Simulation summary

Q: What does HSE06 give for Nb5Ru (space group Cmmm)?
A: The theoretical band-gap energy is 0.00 eV.